DFT results

When the second intermediate in the aqueous oxidation of the Si-Si bond of SiH2(OH)-SiH3 (a cluster model of silicon) by H2O2 (3 further explicit waters, etchant at 1 mol/L, multistep oxidation; at this point: adduct) is calculated with ωB97M-V/SMD//B3LYP-D4, the Wiberg bond index (WBI) for the Si-Si bond to the departing group is 0.96, the partial charge on the central Si from IAO population analysis is 0.80 e and the IAO partial charge of the leaving silicon atom is 0.37 e.
When an O atom (bonded to 1 In, 2 Ga and 1 Zn; 3.71 Å from the defect) at an O vacancy holding one H (charge -1; as H on metal; the missing O was bonded to 1 In, 2 Ga and 1 Zn; nearest metals Ga at 1.8 Å, In at 2.0 Å, In at 2.2 Å, Zn at 2.5 Å and In at 3.2 Å) in amorphous In-Ga-Zn oxide (In:Ga:Zn = 1:2:1) is calculated with r²SCAN (remark: such values missed their lab check; a learned potential made the glass; the structure isn't a minimum in HSE06; metals trap two of the electrons, and in HSE06 such forms are almost never as stable as charge +1), the ¹⁷O quadrupolar coupling constant C_Q is 4.23 MHz and the ηQ is 0.50.
We ran r2SCAN+rVV10//rev-vdW-DF2 on Ru(tmm)(CO) adsorbed on Ru(0001) (tmm: trimethylenemethane) (remark: the same calculation in rev-vdW-DF2 missed its lab check) and found that its E_form using solid Ru and CH4, H2O and H2 gases as references is 4.57 eV.
When the aqueous cleavage of the Ta-N bond of TaO(OH)2-NHTaO(OH)2 (a cluster model of the oxidised surface of a nitride of Ta) by HO2⁻ (keeping its O-O bond) (pathway with the entering group first bound to the metal, at 1 M etchant with 3 more explicit waters) is calculated with ωB97M-V/C-PCM//B3LYP-D4 (remark: this method missed its lab check; includes the metal's uptake of water; the metal may hold too few waters; forms with a further bridge, which can be much lower, were left out), the ΔG of the reactant complex vs. separated reactants (25 °C) is -187.7 kJ/mol, the free energy of TS1 (Ta–O formation with H transfer) relative to the isolated reactants at 25 °C is -145.2 kJ/mol, the ΔG of the intermediate vs. separated reactants (bond intact, new ligand other than H2O on the metal, 25 °C) is -227.7 kJ/mol, the free energy of the second transition state (Ta–N bond breaking) relative to the isolated reactants at 25 °C is -168.8 kJ/mol and the Gibbs free energy of the product complex relative to the separated reactants at 25 °C is -183.2 kJ/mol.
We ran rev-vdW-DF2 on pseudomorphic Zn on Os(0001) (remark: the same calculation in r2SCAN+rVV10 missed its lab check on wetting) and found that its ΔE per atom for adding monolayer 1 from unstrained bulk metal (< 0 for wetting) is -0.80 eV, its energy per atom to add ML 2, referenced to strain-free bulk metal is -0.13 eV, its energy per atom to add ML 3, referenced to strain-free bulk metal is -0.04 eV, its difference in surface energy between the 1 ML-covered and clean substrate, film atoms referenced to the bulk metal is -1.96 J/m², its per-atom atomization energy of the first adsorbed monolayer, to free atoms and the bare substrate is 1.90 eV and its energy change per atom on swapping the first monolayer with the substrate's outermost layer is 1.26 eV.
When the reaction IrF6* + AlCl2* → IrF5* + AlCl2F* on Al/Ir-terminated IrAl(110) is calculated with RPBE//rev-vdW-DF2 (remark: this method puts whole depositions too far uphill; the surface itself rearranges), the reaction energy at infinite separation of the adsorbed species is -2.91 eV.
When an O atom (bonded to 1 In, 1 Ga and 1 Zn; 3.54 Å from the defect) at interstitial H (charge -1; as H on metal; nearest metals Ga at 1.6 Å, Zn at 2.1 Å, Ga at 3.2 Å, Zn at 3.4 Å and In at 3.7 Å) in underdense amorphous InGaZnO4 of density 4.75 g/cm³ is calculated with r²SCAN (remark: not checked against measurements; a learned potential made the glass; usually not the lowest form at this charge; without the cell's charged background, about 0.2 eV higher per unit of positive charge; with the core hole its sign may differ), the initial-state oxygen 1s core-electron binding energy minus its mean value in the film without defects is -0.19 eV and the defect-induced initial-state shift in the O 1s binding energy of the same atom is -0.03 eV.
When La,Cl-codoped polar orthorhombic ZrO2 (Pca2₁) with La on 3.12% of cation sites and Cl on 1.56% of anion sites (zero stress, single Zr31LaO63Cl SQS, single domain, axis 1 ∥ long axis, axis 3 ∥ P (fluorite reference)) is calculated with PBEsol (remark: not checked against measurements), the stiffness tensor element c11 is 341 GPa, the stiffness tensor element c22 is 353 GPa, the stiffness tensor element c33 is 346 GPa, the stiffness tensor element c23 is 120 GPa, the stiffness tensor element c13 is 102 GPa and the stiffness tensor element c12 is 138 GPa.
When a P dopant on an O site in α-Al2O3 (R-3c, No. 167) (charge state -1) is calculated with r²SCAN, the Al Bader charge averaged over 2 atoms located 2.1 Å from the center of the defect is 2.44 e, the Al Bader charge averaged over 2 atoms located 2.2 Å from the center of the defect is 2.46 e, the O Bader charge averaged over 6 atoms located 2.8 Å from the center of the defect is -1.67 e, the O Bader charge averaged over 4 atoms located 2.9 Å from the center of the defect is -1.69 e and the net atomic charge from Bader analysis for one O atom 3.0 Å from the center of the defect is -1.68 e.
When the isolated neutral Kr–Sb diatomic system (sign convention: + for a positive Sb end, state: lowest found) is calculated with scalar-relativistic r2SCAN, the electric dipole moment at an internuclear distance of 2.2 Å is -3.54 D, the electric dipole moment at an internuclear distance of 2.4 Å is -3.03 D, the electric dipole moment at an internuclear distance of 2.6 Å is -2.09 D, the electric dipole moment at an internuclear distance of 2.8 Å is -1.56 D, the electric dipole moment at an internuclear distance of 3 Å is -1.12 D and the electric dipole moment at an internuclear distance of 3.25 Å is -0.71 D.
We ran DD-PBE0 + transition-state theory with r2SCAN prefactors on H_i defect in amorphous In-Ga-Zn oxide, cation ratio In:Ga:Zn = 3:1:1 (168-atom cell, configuration 4) (remark: a learned potential made the glass; the activation energy is too high, to judge by measurements) and found that its activation energy of the defect's diffusivity at charge +1, 100 to 400 °C is 1.06 eV and its Arrhenius pre-exponential of the diffusivity as log10(D0 in cm²/s), q = +1, T = 100–400 °C is -2.2.
We ran RPBE on rescaled PBEsol geometries on a free-standing 1.2 nm thick (110) film of CoAl (Pm-3m) (6 atomic layers, with 8.9 O atoms/nm² adsorbed in an ordered layer on the top face, 300 K, current along [1-10]) (remark: not checked against measurements) and found that its ballistic Landauer conductance per width is 4.44 G₀/nm, its G_ballistic/A is 0.282 ×10¹⁵ S/m², its per-area ballistic conductance ratio (G/A)/(G/A)_bulk is 0.674, its electrical conductivity normalized to the bulk value for the same constant relaxation time is 0.358 and its fraction of the adsorbate-free film's ballistic conductance along the same lattice direction is 0.687.